{"compound": "LaPt2GeSi", "space_group": "Pmm2", "method": "PET-OMat-S (machine-learned potential)", "shear modulus (Hill average) [GPa]": 33.69, "Young's modulus (Hill average) [GPa]": 92.98}
{"compound": "In1 Sb1 Se2 Te1", "space_group": "R3m, no. 160", "system": "lattice parameters set to BiSbSe2Te values", "method": "LDA", "shear modulus (Hill average) [GPa]": 8.43, "Young's modulus (Hill average) [GPa]": 22.55, "elastic constant C11 [GPa]": 68.13, "elastic constant C12 [GPa]": 31.57, "elastic constant C13 [GPa]": 13.41}
{"compound": "Ag3 O3 Sb1", "space_group": "I-43m, no. 217", "method": "SevenNet-l3i5 (machine-learned potential)", "shear modulus (Hill average) [GPa]": 8.52, "Young's modulus (Hill average) [GPa]": 24.34, "elastic constant C11 [GPa]": 65.55, "elastic constant C12 [GPa]": 52.74, "elastic constant C44 [GPa]": 10.31, "Poisson's ratio (Hill average)": 0.429}
{"compound": "Al1 Li2 Rh1", "space_group": "F-43m, no. 216", "method": "PET-MAD-S 1.6 (machine-learned potential)", "shear modulus (Hill average) [GPa]": 38.54, "Young's modulus (Hill average) [GPa]": 100.0, "elastic constant C11 [GPa]": 109.3, "elastic constant C12 [GPa]": 69.18, "elastic constant C44 [GPa]": 59.58, "Poisson's ratio (Hill average)": 0.298}
{"compound": "Cs1 I2 Rb1", "space_group": "P4/mmm, no. 123", "method": "GGA-PBEsol", "shear modulus (Hill average) [GPa]": 7.91, "Young's modulus (Hill average) [GPa]": 19.79, "elastic constant C11 [GPa]": 23.30, "elastic constant C12 [GPa]": 10.08, "elastic constant C13 [GPa]": 6.28}
{"compound": "Ga7P2As5", "space_group": "R3m", "method": "PET-OMAD-S (machine-learned potential)", "shear modulus (Hill average) [GPa]": 38.47, "Young's modulus (Hill average) [GPa]": 96.96, "elastic constant C11 [GPa]": 127.1, "elastic constant C12 [GPa]": 41.60, "elastic constant C13 [GPa]": 33.20, "elastic constant C33 [GPa]": 136.0}
{"compound": "ZnCrSi", "space_group": "C2", "method": "SevenNet-l3i5 (machine-learned potential)", "shear modulus (Hill average) [GPa]": 40.92, "Young's modulus (Hill average) [GPa]": 110.5}
{"compound": "Lu1 O7 Sc1 Si2", "space_group": "C2, no. 5", "method": "SevenNet-0 (machine-learned potential)", "shear modulus (Hill average) [GPa]": 65.27, "Young's modulus (Hill average) [GPa]": 170.8, "Poisson's ratio (Hill average)": 0.308, "longitudinal speed of sound in a polycrystal [km/s]": 7.017, "transverse speed of sound in a polycrystal [km/s]": 3.693, "elastic Debye temperature [K]": 533.4}
{"compound": "Ge3Si", "space_group": "P-4m2", "method": "PET-OMAD-S (machine-learned potential)", "shear modulus (Hill average) [GPa]": 42.72, "Young's modulus (Hill average) [GPa]": 106.5, "elastic constant C11 [GPa]": 134.5, "elastic constant C12 [GPa]": 26.79, "elastic constant C13 [GPa]": 49.29, "elastic constant C33 [GPa]": 110.4}
{"compound": "NbW2MoSe8", "space_group": "Pmm2", "method": "GFN1-xTB (tight binding)", "shear modulus (Hill average) [GPa]": 29.71, "Young's modulus (Hill average) [GPa]": 74.84}
{"compound": "Ag2BiS3", "space_group": "P21/c", "method": "PET-OMat-S (machine-learned potential)", "shear modulus (Hill average) [GPa]": 10.05, "Young's modulus (Hill average) [GPa]": 27.57, "Poisson's ratio (Hill average)": 0.371, "longitudinal speed of sound in a polycrystal [km/s]": 2.918, "transverse speed of sound in a polycrystal [km/s]": 1.320, "elastic Debye temperature [K]": 151.6}
{"compound": "O8 Ta3 W1", "space_group": "P2/m, no. 10", "method": "SevenNet-l3i5 (machine-learned potential)", "remark": "doubtful: it relaxed to a cell whose proportions differ from the given one's by over 8%", "shear modulus (Hill average) [GPa]": 65.66, "Young's modulus (Hill average) [GPa]": 179.9}